{"compound": "amorphous SiO2 of ordinary density, built by bond switching", "system": "one Kr atom, at one cell's lowest site, centred 3.6 Å from the nearest atom of the undisturbed glass, closest contact Kr to O 3.61 Å, at rest", "method": "r²SCAN+rVV10", "remark": "the glass is a bond-switching model", "highest harmonic frequency of the guest (host atoms fixed) [cm⁻¹]": 20, "ω_harm of the guest (2nd highest mode, fixed host) [cm⁻¹]": 20}